First-principles data

Compound & Case & Method & Remark & Result \\
\hline
sphalerite-type ZnO with Li and B occupying 16.7% and 16.7% of the cation sublattice, respectively & fully relaxed, single Zn32Li8B8O48 SQS & PBEsol & not checked against measurements & a 4.402 Å \\
the gas-phase addition RuO4 + SiH4 → RuO2(SiH3O)(OH) & - & ωB97X-D3(BJ) & - & H–Si distance in the product (broken bond) 3.79 Å; H-Si Mayer BO (cleaved bond, product) 0.00; interatomic distance R(H-O) of the newly created bond in the product 0.97 Å; Mayer bond order of the new H-O bond in the product 0.93; interatomic distance R(Si-O) of the newly created bond in the product 1.67 Å; Mayer bond order of the new Si-O bond in the product 1.02 \\